Calculated properties

* Ga dangling bond with three N back-bonds plus an added Cl atom near the interface between SiO$_{2}$ and the polar faces of Al$_{0.25}$Ga$_{0.75}$N, 0.6 Å into Al$_{0.25}$Ga$_{0.75}$N from its metal-face (0001) plane, which forms interface 1 with SiO$_{2}$: HISS (remark: one site in one model; a metastable level in HSE06; a lower structure may be missing; the passivant also bonds to other atoms; a nearby site is lower; a lower state of another sort isn't counted; the same calculation in HSE06 missed its lab check) trap energy E$_{T}$ − E$_{V}$ for the -1/-2 transition, with respect to the Al$_{0.25}$Ga$_{0.75}$N valence band 4.50 eV
* V_Al near the Si$_{3}$N$_{4}$/Al$_{0.25}$Ga$_{0.75}$N interface on the polar faces of Al$_{0.25}$Ga$_{0.75}$N, interface 1, metal-polar (0001) surface of Al$_{0.25}$Ga$_{0.75}$N adjoining Si$_{3}$N$_{4}$: site 5.8 Å within Al$_{0.25}$Ga$_{0.75}$N, bonded to 4 N: hybrid DFT (HSE06) (remark: one site in one model; the defect moves or rebonds away from this site; this method missed its lab check) trap energy E$_{T}$ − E$_{V}$ for the +4/+3 transition, with respect to the Al$_{0.25}$Ga$_{0.75}$N valence band 0.10 eV, trap level (+4/+3) below E$_{C}$ of Al$_{0.25}$Ga$_{0.75}$N 3.62 eV, +4/+3 CTL referenced to the VBM of amorphous Si$_{3}$N$_{4}$ -0.73 eV, conduction band minimum of amorphous Si$_{3}$N$_{4}$ minus the (+4/+3) charge transition level 5.17 eV, trap energy E$_{T}$ − E$_{V}$ for the +3/0 transition, with respect to the Al$_{0.25}$Ga$_{0.75}$N valence band 1.09 eV, trap level (+3/0) below E$_{C}$ of Al$_{0.25}$Ga$_{0.75}$N 2.64 eV